| Crystal | Space group | Functional | Theoretical lowest direct band-gap energy E_dir [eV] |
|---|---|---|---|
| tungsten dioxydibromide | No. 123 | mBEEF | 0.520 |